Calculated properties

transition-state theory on r2SCAN+rVV10 run on amorphous SiO2 with 4.1 OH/nm², reaction O-H* + InCp → O-In* + CpH (InCp = (cyclopentadienyl)indium), 1.45 nm² supercell, gas pressure 10 Pa (remark: not checked against measurements; one patch of a glass that a learned potential made; the slab has a lower form) finished: Arrhenius desorption energy E_des of the gaseous product, T = 250 °C = 0.53 eV, lg(A/s⁻¹), desorption of the gaseous product, T = 250 °C = 15.8, log10(k_des/s⁻¹) of the gaseous product at 250 °C = 10.7
transition-state theory on rev-vdW-DF2//r2SCAN+rVV10 run on a-HfO2 surface covered with fluorine at 6.7 atoms/nm², reaction F* + BuSH → SBu* + HF (BuSH = butanethiol), 1.19 nm² supercell, gas pressure 10 Pa (remark: not checked against measurements; one patch of a glass that a learned potential made; other bonds change too; the slab has a lower form) finished: Arrhenius desorption energy E_des of the gaseous product, T = 250 °C = 1.06 eV, log10(k_des/s⁻¹) of the gaseous product at 250 °C = 6.0
transition-state theory on ωB97M-V//r2SCAN+rVV10 run on amorphous Si3N4 with 4.3 × 10¹⁴ F/cm² and 4.3 × 10¹⁴ NH/cm², reaction N-H* + Hf(NMe2)4 → N-Hf(NMe2)3* + HNMe2 (Hf(NMe2)4 = tetrakis(dimethylamido)hafnium), 1.16 nm² supercell, gas pressure 10 Pa (remark: not checked against measurements; its edge-sharing tetrahedra may be unusually reactive; one patch of a glass that a learned potential made; the slab has a lower form; with estimated vibrations) finished: Arrhenius desorption energy E_des of the gaseous product, T = 250 °C = 0.97 eV, log10(k_des/s⁻¹) of the gaseous product at 250 °C = 8.2
transition-state theory on ωB97M-V//r2SCAN+rVV10 run on amorphous Al2O3 with 7.2 OH/nm², reaction O-H* + HfCp2Me2 → O-Hf(C5H5)2Me* + CH4 (HfCp2Me2 = bis(cyclopentadienyl)dimethylhafnium), 1.11 nm² supercell, gas pressure 10 Pa (remark: not checked against measurements; one patch of a glass that a learned potential made; the slab has a lower form) finished: Arrhenius desorption energy E_des of the gaseous product, T = 250 °C = 0.13 eV, log10(k_des/s⁻¹) of the gaseous product at 250 °C = 12.7